Crystal	Space group	Functional	Volume [Å³/atom]
strontium iron neptunium oxide (SrFeNpO5)	C2/c	r2SCAN+U	15.2
thallium vanadium chloride (TlVCl3)	P6_3/mmc	r2SCAN+U+rVV10	24.4